DFT results

TaNbC (space group #156) by DFT (PBEsol) (remark: doubtful) => Fermi velocity averaged over the Fermi surface 3.191 10⁵ m/s